DFT results

Calculations on TlIn2UCl8 [P2/m] with r2SCAN+rVV10 yield a hole mass (at 7° from c) of 3.7 m_e, a hole mass (along b) of 5.6 m_e and a hole mass (at 7° from the normal to the bc plane) of 20 m_e.
With r²SCAN, we obtain for Ba2ErPuO6 [C2/m] a hole mass (at 19° from c) of 5.3 m_e, a hole mass (at 19° from the normal to the bc plane) of 8.9 m_e and a hole mass (along b) of 16 m_e.
Calculations on Nb$_{4}$Na$_{2}$O$_{11}$ [R$\bar{3}$c] with r²SCAN yield a hole mass (in the ab plane) of 2.0 m_e and a hole mass (along c) of 8.5 m_e.
With r²SCAN, we obtain for BaLi$_{4}$N$_{2}$ [I4$_{1}$/amd] a hole mass (in the ab plane) of 5.1 m_e and a hole mass (along c) of 2.3 m_e.
With r2SCAN+U, we obtain for Sr3TiVO7 [I4mm] a hole mass (in the ab plane) of 1.8 m_e.
With r2SCAN+rVV10, we obtain for C$_{21}$H$_{15}$ClO [Cc] a hole mass (along c) of 34 m_e.
With r2SCAN+rVV10, we obtain for LaK$_{2}$RbCl$_{6}$ [R3] a hole mass (in the ab plane) of 35 m_e.
With r²SCAN, we obtain for RbK2ZrF7 [Cm] a hole mass (along b) of 20 m_e and a hole mass (at 2° from a) of 27 m_e.